formula & case & theory & remark & result \\
\hline
amorphous oxide with a metal composition of In:Ga:Zn = 3:1:1 & In atom (bonded to 6 O; 3.04 Å from the defect) at interstitial H (charge +1; as a hydroxyl; nearest metals Ga at 2.4 Å, In at 2.6 Å, In at 2.7 Å, Zn at 2.8 Å and In at 3.0 Å) & r²SCAN & such values missed their lab check, which had only other elements; a learned potential made the glass & quadrupole coupling C_Q of ¹¹⁵In 173 MHz; field-gradient asymmetry η 0.49 \\
amorphous oxide with a metal composition of In:Ga:Zn = 5:1:3 & In atom (neighbours O at 2.03, 2.09, 2.12 and 2.39 Å; H at 1.80 Å; nearest metal Zn at 3.25 Å; 1.8 Å from the defect) at an O vacancy holding two H (charge 0; as two H on metals; the missing O was bonded to 2 In, 1 Ga and 1 Zn; nearest metals Zn at 2.1 Å, Ga at 2.1 Å, In at 2.2 Å, In at 2.3 Å and In at 3.4 Å) & r²SCAN & such values missed their lab check, which had only other elements; a learned potential made the glass & quadrupole coupling C_Q of ¹¹⁵In -159 MHz; field-gradient asymmetry η 0.49 \\
amorphous In-Ga oxide (In:Ga = 1:2) & In atom (bonded to 5 O; 3.85 Å from the defect) at interstitial H (charge -1; as a hydroxyl; nearest metals Ga at 2.5 Å, Ga at 2.6 Å, In at 2.7 Å, In at 3.2 Å and Ga at 3.2 Å) & HSE06 on r2SCAN geometries & such values missed their lab check, which had only other elements; a learned potential made the glass; metals trap two of the electrons, and in HSE06 such forms are almost never as stable as charge +1; the sign means little, as η is near 1 & quadrupole coupling C_Q of ¹¹⁵In -109 MHz \\
amorphous oxide with a metal composition of In:Ga:Zn = 10:1:1 & In atom (bonded to 6 O at 2.07 to 2.53 Å), quenched, defect-free, sample ID 7 & HSE06 on r2SCAN geometries & such values missed their lab check, which had only other elements; a learned potential made the glass; the sign means little, as η is near 1 & quadrupole coupling C_Q of ¹¹⁵In -315 MHz \\
amorphous oxide with a metal composition of In:Ga:Zn = 4:1:1 & In atom (bonded to 5 O; 3.53 Å from the defect) at an O vacancy holding one H (charge -1; as H on metal; the missing O was bonded to 1 In and 2 Ga; nearest metals Ga at 1.6 Å, In at 1.7 Å, Ga at 2.1 Å, In at 3.5 Å and In at 3.6 Å) & LAK on r2SCAN geometries & such values missed their lab check, which had only other elements; a learned potential made the glass; it may ionize in a larger cell; metals trap two of the electrons, and in HSE06 such forms are almost never as stable as charge +1; the sign means little, as η is near 1 & quadrupole coupling C_Q of ¹¹⁵In -318 MHz \\
non-crystalline In-Zn oxide of metal composition In:Zn = 2:1 & In atom (with a share of the trapped electrons; neighbours O at 2.14, 2.15 and 2.22 Å; nearest metal Zn at 2.69 Å; 3.23 Å from the defect) at an O vacancy holding one H (charge -1; as H on metal; the missing O was bonded to 2 In and 2 Zn; nearest metals Zn at 2.1 Å, Zn at 2.2 Å, In at 2.5 Å, In at 2.5 Å and In at 3.2 Å) & HSE06 on r2SCAN geometries & such values missed their lab check, which had only other elements; a learned potential made the glass; the structure isn't a minimum in HSE06; it may ionize in a larger cell; metals trap two of the electrons, and in HSE06 such forms are almost never as stable as charge +1; includes a lasting rearrangement of the glass & quadrupole coupling C_Q of ¹¹⁵In 236 MHz; field-gradient asymmetry η 0.80 \\
amorphous In-Ga-Zn oxide (In:Ga:Zn = 3:2:1) & In atom (bonded to 6 O; 3.84 Å from the defect) at an O vacancy (charge +2; the missing O was bonded to 1 In and 2 Ga; nearest metals In at 2.2 Å, Ga at 2.4 Å, Ga at 3.2 Å, In at 3.7 Å and Ga at 3.8 Å) & LAK on r2SCAN geometries & such values missed their lab check, which had only other elements; a learned potential made the glass & quadrupole coupling C_Q of ¹¹⁵In -136 MHz \\
amorphous oxide with a metal composition of In:Ga:Zn = 2:3:1 & In atom (bonded to 6 O; 2.86 Å from the defect) at interstitial H (charge -1; as a hydroxyl; nearest metals In at 2.6 Å, Ga at 2.8 Å, In at 2.9 Å, Ga at 3.0 Å and In at 3.1 Å) & LAK on r2SCAN geometries & such values missed their lab check, which had only other elements; a learned potential made the glass; metals trap two of the electrons, and in HSE06 such forms are almost never as stable as charge +1; includes a lasting rearrangement of the glass & quadrupole coupling C_Q of ¹¹⁵In 229 MHz \\
amorphous In-Ga oxide (In:Ga = 2:1) & In atom (bonded to 6 O; 3.88 Å from the defect) at an O vacancy (charge 0; the missing O was bonded to 1 In and 2 Ga; nearest metals Ga at 1.5 Å, In at 2.1 Å, Ga at 2.1 Å, In at 3.0 Å and In at 3.5 Å) & r²SCAN & such values missed their lab check, which had only other elements; a learned potential made the glass & quadrupole coupling C_Q of ¹¹⁵In -85 MHz; field-gradient asymmetry η 0.82 \\
non-crystalline In-Zn oxide of metal composition In:Zn = 5:1 & In atom (bonded to 5 O; 3.07 Å from the defect) at an O vacancy holding two H (charge +2; as one H on metal and a hydroxyl; the missing O was bonded to 3 In; nearest metals In at 1.9 Å, In at 2.2 Å, In at 2.7 Å, In at 3.1 Å and In at 3.3 Å) & r²SCAN & such values missed their lab check, which had only other elements; a learned potential made the glass; the sign means little, as η is near 1 & quadrupole coupling C_Q of ¹¹⁵In -216 MHz; field-gradient asymmetry η 0.92 \\
non-crystalline In-Ga oxide of metal composition In:Ga = 1:1 & In atom (neighbours O at 2.08, 2.10, 2.12, 2.16 and 2.17 Å; nearest metal Ga at 3.26 Å; 1.92 Å from the defect) at an O vacancy (charge +2; the missing O was bonded to 1 In and 2 Ga; nearest metals Ga at 1.8 Å, In at 1.9 Å, Ga at 2.9 Å, Ga at 3.2 Å and In at 3.7 Å) & r²SCAN & such values missed their lab check, which had only other elements; a learned potential made the glass & quadrupole coupling C_Q of ¹¹⁵In 322 MHz; field-gradient asymmetry η 0.34 \\
amorphous oxide with a metal composition of In:Ga:Zn = 1:4:1 & In atom (bonded to 5 O; 3.44 Å from the defect) at an O vacancy (charge +2; the missing O was bonded to 2 Ga and 1 Zn; nearest metals Ga at 2.0 Å, Ga at 2.3 Å, Ga at 2.6 Å, Zn at 2.7 Å and In at 3.4 Å) & LAK on r2SCAN geometries & such values missed their lab check, which had only other elements; a learned potential made the glass; includes a lasting rearrangement of the glass & quadrupole coupling C_Q of ¹¹⁵In 206 MHz \\
non-crystalline In-Ga oxide of metal composition In:Ga = 3:1 & In atom (bonded to 7 O at 2.14 to 2.40 Å), quenched, defect-free, sample ID 5 & HSE06 on r2SCAN geometries & such values missed their lab check, which had only other elements; a learned potential made the glass & quadrupole coupling C_Q of ¹¹⁵In -200 MHz \\
amorphous oxide with a metal composition of In:Ga:Zn = 2:1:2 & In atom (bonded to 5 O; 3.96 Å from the defect) at an O vacancy (charge 0; the missing O was bonded to 1 Ga and 3 Zn; nearest metals Zn at 1.2 Å, Ga at 1.9 Å, Zn at 2.3 Å, Zn at 2.6 Å and Zn at 3.6 Å) & LAK on r2SCAN geometries & such values missed their lab check, which had only other elements; a learned potential made the glass & quadrupole coupling C_Q of ¹¹⁵In -291 MHz \\
amorphous In$_{2}$O$_{3}$ & In atom (bonded to 4 O; 3.77 Å from the defect) at an O vacancy (charge 0; the missing O was bonded to 3 In; nearest metals In at 1.8 Å, In at 2.0 Å, In at 2.6 Å, In at 3.5 Å and In at 3.8 Å) & r²SCAN & such values missed their lab check, which had only other elements; a learned potential made the glass; the structure isn't a minimum in HSE06; the sign means little, as η is near 1 & quadrupole coupling C_Q of ¹¹⁵In -117 MHz; field-gradient asymmetry η 0.93 \\
non-crystalline In-Zn oxide of metal composition In:Zn = 1:3 & In atom (neighbours O at 2.01, 2.02, 2.09 and 2.16 Å; nearest metal Zn at 2.98 Å; 2.45 Å from the defect) at an O vacancy (charge +2; the missing O was bonded to 2 In and 2 Zn; nearest metals In at 2.4 Å, In at 2.5 Å, Zn at 2.5 Å, Zn at 2.9 Å and Zn at 2.9 Å) & HSE06 on r2SCAN geometries & such values missed their lab check, which had only other elements; a learned potential made the glass & quadrupole coupling C_Q of ¹¹⁵In 357 MHz; field-gradient asymmetry η 0.66 \\